| formula | symmetry | system | functional | result |
|---|---|---|---|---|
| Fe3(BO3)2 | Pnnm, no. 58 | temperature: 300 K | r2SCAN+U | phonon thermal conductivity in the a direction inside one 100 nm grain 4.0 W m⁻¹ K⁻¹; lattice thermal conductivity along the b axis within a single 100 nm grain 3.6 W m⁻¹ K⁻¹; c-axis lattice thermal conductivity of a single 100 nm grain 2.9 W m⁻¹ K⁻¹ |
| 2H-MoS2 | - | - | r2SCAN+rVV10 | linear strain along a (%) per 1% increase in volume 0.07; % change in c per 1% change in cell volume 0.85 |